Computed values

Q: What does DFT-r2SCAN give for HfFeAl (space group Imma)?
A: The plasma frequency is 3.90 eV, the rms Fermi velocity is 4.13 ×10⁵ m/s, the resistivity times mean free path is 14.3 ×10⁻¹⁶ Ω m², the lowest plasma frequency is 3.05 eV, the highest plasma frequency is 4.41 eV and the resistivity times mean free path along best axis is 11.5 ×10⁻¹⁶ Ω m².

Task: estimate the DFT-r2SCAN result for Y2MnNiGe4 (space group Amm2).
Answer: plasma frequency 2.37 eV, rms Fermi velocity 2.79 ×10⁵ m/s, resistivity times mean free path 26.7 ×10⁻¹⁶ Ω m², lowest plasma frequency 1.98 eV, highest plasma frequency 2.65 eV and resistivity times mean free path along best axis 21.9 ×10⁻¹⁶ Ω m²

Task: estimate the DFT-r2SCAN result for MoFeP (space group Pnma).
Answer: plasma frequency 1.45 eV, rms Fermi velocity 1.66 ×10⁵ m/s, resistivity times mean free path 43.3 ×10⁻¹⁶ Ω m², lowest plasma frequency 1.35 eV, highest plasma frequency 1.56 eV and resistivity times mean free path along best axis 40.3 ×10⁻¹⁶ Ω m²

Task: estimate the DFT-r2SCAN result for NaSiP (space group Cmcm).
Answer: plasma frequency 0.56 eV, rms Fermi velocity 2.56 ×10⁵ m/s, resistivity times mean free path 456 ×10⁻¹⁶ Ω m², lowest plasma frequency 0.23 eV, highest plasma frequency 0.76 eV and resistivity times mean free path along best axis 266 ×10⁻¹⁶ Ω m²

Task: estimate the r2SCAN+rVV10 result for La6RhSe3S2 (space group C2/m).
Answer: plasma frequency 2.34 eV, rms Fermi velocity 3.23 ×10⁵ m/s, resistivity times mean free path 32.2 ×10⁻¹⁶ Ω m², lowest plasma frequency 1.95 eV, highest plasma frequency 2.83 eV and resistivity times mean free path along best axis 24.3 ×10⁻¹⁶ Ω m²

Task: estimate the DFT-r2SCAN result for La2Ni3IrGe4 (space group P4mm).
Answer: plasma frequency 3.97 eV, rms Fermi velocity 4.26 ×10⁵ m/s, resistivity times mean free path 14.1 ×10⁻¹⁶ Ω m², lowest plasma frequency 2.49 eV, highest plasma frequency 4.53 eV and resistivity times mean free path along best axis 10.7 ×10⁻¹⁶ Ω m²

Task: estimate the DFT-r2SCAN result for ScMgIn (space group P3m1).
Answer: plasma frequency 3.20 eV, rms Fermi velocity 4.08 ×10⁵ m/s, resistivity times mean free path 20.9 ×10⁻¹⁶ Ω m², lowest plasma frequency 3.18 eV, highest plasma frequency 3.21 eV and resistivity times mean free path along best axis 20.8 ×10⁻¹⁶ Ω m²

Q: What does DFT-r2SCAN give for LaMg6Ga2 (space group P4/mmm)?
A: The plasma frequency is 4.77 eV, the rms Fermi velocity is 7.59 ×10⁵ m/s, the resistivity times mean free path is 17.3 ×10⁻¹⁶ Ω m², the lowest plasma frequency is 4.76 eV, the highest plasma frequency is 4.81 eV and the resistivity times mean free path along best axis is 17.0 ×10⁻¹⁶ Ω m².